Calculated properties

r2SCAN predicts that ZrGa2 (space group P6/mmm) (+3% shear strain between [0001] and [11-20]) has a min. optical phonon freq. at Γ (imag. as negative) of 18.63 cm⁻¹.